First-principles data

1. PdRh2Si2 in P4/mbm, No. 127, neutral silicon on the rhodium site, supercell size: 30 atoms, reference: pure elements: PET-OMAD-S (machine-learned potential) formation energy 2.6 eV
2. Ta5Ru6Ni in Immm, (001) surface, 19.1 Å film: PBEsol near-Fermi-level density of states (DOS, window half-width ≈ 0.2 eV) 0.676 states/eV per atom
3. Pt3Ag5 in P4/mmm: rMS-RPBEl (remark: doubtful: it includes the strain energy of another functional's geometry) heat of formation 0.0 eV per atom
4. Zn3Ni2IrLa3 in P-62m, No. 189: SevenNet-0 (machine-learned potential) bulk modulus K 79 GPa